DFT results

| Compound | Space group | Case | Functional | Remark | Result |
|---|---|---|---|---|---|
| (100)-oriented Ga$_{2}$Nb$_{2}$Ti surface | P4/mbm | film 13.6 angstroms in thickness | DFT (r2SCAN) | - | average distance from each atom to its closest neighbor 2.590 Å; height difference between the highest and lowest nuclei in the film 12.41 Å; minimum interatomic distance 2.491 Å |
| Zn$_{3}$Cu$_{2}$AuHf$_{3}$ | P31m | neutral hafnium-on-copper antisite defect (HfCu), 27-atom supercell | hybrid DFT (HSE06) | - | mean density of states in a window of roughly ±0.4 eV centred on E$_{F}$ 0.514 states/eV per atom |
| (10-11)-oriented CrInO$_{3}$ surface | R-3 | film 8.6 angstroms in thickness | DFT (r2SCAN) | - | magnetization M 0.40 μ_B/atom |
| MgLa2Sn8 | Cmmm | Ge substituting for Sn (site 2 of 3), 1 in 24 | DFT (LDA) | - | mean density of states in a window of roughly ±0.4 eV centred on E$_{F}$ 0.490 states/eV per atom |
| FeOsAl4 | Pmc21 | - | PBEsol+SOC | - | magnetization M 0.06 μ_B/atom |
| AgInBi | Immm | (001) surface, 17.6 Å film | DFT (r2SCAN) | doubtful | mean density of states in a window of roughly ±0.2 eV centred on E$_{F}$ 0.413 states/eV per atom |
| (001)-oriented ordered Ge$_{0.5}$Si$_{0.5}$O$_{2}$ surface | P-42$_{1}$m | film 16.8 angstroms in thickness | revTPSS | doubtful: it includes the strain energy of another functional's geometry | surface energy 2.58 J m-2 |
| Cd4ZnSe5 | R3m | (11-20) surface, 6.3 Å film | DFT (r2SCAN) | - | electron affinity χ 3.95 eV |
| ordered Cd$_{0.125}$Zn$_{0.875}$S$_{0.75}$Se$_{0.25}$ | P3m1 | neutral vacancy on the zinc sublattice (VZn) (site 4 of 7), 48-atom supercell | DFT (LDA) | doubtful: the moment doesn't fit the electron count, so bands are partly filled on this k-mesh | net magnetic moment of the simulation cell (spin only) 0.736 μ_B; max. atomic spin moment m$_{s}$ 0.119 μ_B |
| NbRh | P21/m | (010) surface, 13.6 Å film | DFT-PBEsol | - | mean density of states in a window of roughly ±0.2 eV centred on E$_{F}$ 1.020 states/eV per atom |
| Ti3Cu | Pm-3n | neutral C interstitial, 32-atom cell, Ti-rich | hybrid DFT (HSE06) | doubtful: it includes the strain energy of another functional's geometry | defect formation energy 0.21 eV |
| Nb$_{2}$BGe | P6$_{3}$/mmc | silicon at the germanium position (SiGe), 1-in-8 replacement | DFT (r2SCAN) | - | mean density of states in a window of roughly ±0.4 eV centred on E$_{F}$ 0.441 states/eV per atom |
| HgCd$_{2}$S$_{2}$Te | Imm2 | neutral vacancy on the cadmium sublattice (VCd), 30 atoms per supercell, pure elements as reference | MS2 | doubtful: it includes the strain energy of another functional's geometry | defect formation energy 2.92 eV |
| Cu$_{3}$BaO$_{4}$ | Cmmm | cobalt at the copper position (CoCu) (site 2 of 2), 1-in-12 replacement | vdW-DF-cx | doubtful: the moment doesn't fit the electron count, so bands are partly filled on this k-mesh | theoretical ε(lowest unoccupied) − ε(highest occupied) 0.000 eV |
| PdAg5 | Cmmm | Co substituting for Pd, 1 in 6 | r2SCAN+rVV10 | doubtful | substitution energy E$_{sub}$ 1.42 eV |
| TlMoOCl$_{4}$ | C2 | two-dimensional (2D) nanosheet, 1-layer | hybrid DFT (HSE06) | - | electron affinity χ 5.21 eV |